DFT results

Compound & System & Theory & Remark & Result \\
\hline
one Cr atom on suspended single-layer 1H-WSe2 with one O substituting for Se on the upper side & at the transition state for passing through & r²SCAN+rVV10 & - & z − z_mid, with z_mid the mid-plane of the sheet -1.09 Å; electrons lost by Cr according to Bader charge analysis 0.82 e; Hirshfeld atomic spin moment, Cr 1.71 Bohr magnetons; total spin moment of the cell 0 Bohr magnetons; closest Cr–W distance 2.27 Å; closest Cr–Se distance 2.31 Å \\
one strontium atom on an unsupported 1H-phase MoS2 monolayer with one sulfur vacancy on the upper side & at the transition state for passing through & r²SCAN+rVV10 & an electronic state is unsure & z − z_mid, with z_mid the mid-plane of the sheet -0.65 Å; electrons lost by Sr according to Bader charge analysis 1.21 e; Hirshfeld atomic spin moment, Sr 0.00 Bohr magnetons; total spin moment of the cell 0 Bohr magnetons; closest Sr–S distance 2.50 Å; closest Sr–Mo distance 2.53 Å \\